Calculated properties

Bi6TeO12 (R-3) / r²SCAN / formation energy from the elements: -1.28 eV per atom
Ca3Co3N5 (P-1) / r²SCAN / stiffness matrix element C45: 6.0 GPa / stiffness matrix element C46: -13.4 GPa / stiffness matrix element C56: -5.8 GPa
Ba2YGaS5 (P-1) / r2SCAN+rVV10 / E(VB) − E(VB−1): 0.11 eV
HfZr2NiAg2Al3 (Amm2) / r²SCAN / colour parameter L*: 77 / CIELAB a*: -1 / b* (CIELAB color): 4 / CIELAB chroma: 4